Calculated properties

When Mo(100) with one Mo atom 1.4 Å below the surface replaced by Nb is calculated with rev-vdW-DF2, the height h of Nb above the top atoms of the bare surface is -1.41 Å, the Δr(Nb) relative to the lattice site is 0.03 Å, the nearest-neighbor Nb–Mo distance is 2.55 Å, the atoms-in-molecules (AIM) charge of niobium is 0.55 e and the maximum host-atom displacement Δr_max is 0.09 Å.

When Nb substituted for a single top-layer atom at the (111) face of ferromagnetic Ni is calculated with rev-vdW-DF2, the height h of Nb above the top atoms of the bare surface is 0.15 Å, the Δr(Nb) relative to the lattice site is 0.15 Å, the nearest-neighbor Nb–Ni distance is 2.50 Å, the atoms-in-molecules (AIM) charge of niobium is 1.08 e, the change in the slab's magnetic moment is -4.3 Bohr magnetons and the maximum host-atom displacement Δr_max is 0.05 Å.